InAl₂AsSb₂ (Imm2), (010) face, film 6.5 angstroms in thickness by HISS -> ionization potential 5.72 eV
MgLa₂VO₆ (R-3), (11-20) face, film 5.5 angstroms in thickness by HISS (remark: doubtful: this k-mesh is coarse for a metal) -> ionization potential 6.10 eV
NaAcTe2, (11-20) film, about 9 Å thick ({110} on the underlying cubic axes), with Bi for the outermost Ac by HSEsol -> ionization potential 5.54 eV
GaB₄As₅ (Imm2), (100) face, film 3.5 angstroms in thickness by HISS -> ionization potential 6.20 eV
InAl₂B₂As₅ (R3m), (11-20) face, film 3.8 angstroms in thickness by r²SCAN+D3(BJ) -> ionization potential 5.66 eV
Fr2HgF2Cl2 (I4/mmm), (100) surface, 5.0 Å film by HISS -> ionization potential 7.22 eV
Cd₂OSe (I-42d), (110) face, film 7.9 angstroms in thickness by HISS -> ionization potential 6.45 eV
La₅As₄Bi (R-3m), (11-20) face, film 8.7 angstroms in thickness by HSE06 -> ionization potential 3.55 eV
MgVI₄ (P2/m), 2D form, 1 ML by r²SCAN+D3(BJ) -> ionization potential 5.34 eV
MnTeMoO₆, V_O⁰ (site 3 of 3) in a sheet, 36 atoms/cell by r²SCAN+rVV10 (remark: doubtful) -> ionization potential 5.93 eV
MgCd2S2Te (P3m1), (11-20) surface, 8.5 Å film by HSE06 -> ionization potential 6.01 eV
Na₅InS₄ (P2₁/m), (100) face, film 13.4 angstroms in thickness by HSE06 -> ionization potential 4.83 eV
ZnMoF6 (C2/m), sheet, 1 layer by HSE03 -> ionization potential 7.61 eV
SrAuP (Immm), (100) face, film 8.6 angstroms in thickness by r²SCAN+SOC -> ionization potential 3.64 eV
β-RbSiH₃, (110) face, film 14.0 angstroms in thickness by TASK -> ionization potential 4.16 eV
MgCdHg₃Te₅ (Imm2), (010) face, film 6.9 angstroms in thickness by AM05 -> ionization potential 4.87 eV
Ga5PAs4 (Imm2), (100) surface, 4.0 Å film by r²SCAN -> ionization potential 5.53 eV
AcHO₂ (P2₁), (100) face, film 4.2 angstroms in thickness by MS2 -> ionization potential 4.64 eV
Sr2SiO4 (Fddd), (010) surface, 12.7 Å film by HSE06 -> ionization potential 5.83 eV
Ag₂CuPS₄ (I-4), (100) face, film 8.3 angstroms in thickness by r²SCAN -> ionization potential 5.72 eV
InSnSe₃ (P-31m), 2D form, 1 ML by rVV10 -> ionization potential 5.87 eV
NbVO5 (P21/m), (010) surface, 3.7 Å film by r²SCAN -> ionization potential 7.31 eV
PbClBr (Pnma), (110) face, film 7.8 angstroms in thickness by HSEsol -> ionization potential 7.43 eV
CsTlCu₂Cl₄ (I222), (100) face, film 14.7 angstroms in thickness by r²SCAN -> ionization potential 5.62 eV
Te (P3₁21), (0001) face, film 6.0 angstroms in thickness by PBEsol+D3(BJ) -> ionization potential 5.88 eV; vs expt.: Te (P3121): ionisation energy 4.9 eV (sum of gap and electron affinity)
Sn5S8Se2 (C2/m), sheet, 1 layer by r²SCAN+D3(BJ)-ATM -> ionization potential 6.52 eV
La₂WN₄ (Fddd), (001) face, film 9.8 angstroms in thickness by r²SCAN -> ionization potential 5.06 eV
Ga₅N₂P₂As (Imm2), (100) face, film 5.5 angstroms in thickness by LDA -> ionization potential 4.87 eV
AgAs₂ (P2₁/c), (001) face, film 15.4 angstroms in thickness by r²SCAN+D3(BJ) -> ionization potential 4.90 eV
Al₂BPAs₂ (P3m1), (11-20) face, film 7.5 angstroms in thickness by PBEsol -> ionization potential 5.21 eV
PbSnSSe (Cm), (010) face, film 10.6 angstroms in thickness by r²SCAN -> ionization potential 5.05 eV
TlHBr2 (I4/mcm), (100) surface, 14.7 Å film by HISS -> ionization potential 6.90 eV